Computed values

Calculations on LiNO3·3H2O (Cmcm) with r2SCAN+D4 yield a density of 1.66 g/cm³ and an energy above competing phases of -1 meV/atom. Experimentally, it has a density of 1550 kg/m³, or 1.55 g/cm³.
Calculations on Ca$_{2}$BN$_{5}$ (C2/m) with HSE yield a formation energy of -0.70 eV/atom.
With r2SCAN+rVV10, we obtain for AlGeTe (P$\bar{3}$m1) a density of 4.47 g/cm³, an energy above competing phases of -35 meV/atom and a cohesive energy of 3.77 eV/atom.
Calculations on Ni$_{4}$CoTh (R$\bar{3}$m) with r²SCAN yield a density of 10.52 g/cm³, an energy above competing phases of 13 meV/atom, a cohesive energy of 5.18 eV/atom and a states at Fermi level of 0.71 per eV per atom.